Computed values

Cl-terminated Si(100)-(2×1) (one Cl per dimer atom), one impact of a neutral 50 eV Kr atom, incident along the normal, on a line that passes 1.91 Å from Si 1.2 Å below the top and 0.14 Å from Si 2.5 Å below the top, slab at 0 K, depths below the host's highest atom, negative above it by r2SCAN molecular dynamics (remark: one trajectory, not a mean) -> projectile d_NN (t = 38 fs) 2.81 angstrom, projectile d_NN (t = 44.3 fs) 2.41 angstrom, projectile d_NN (t = 58.2 fs) 1.63 angstrom, projectile d_NN (t = 117 fs) 3.09 angstrom, projectile d_NN (t = 316.2 fs) 2.75 angstrom, projectile d_NN (t = 583.2 fs) 2.51 angstrom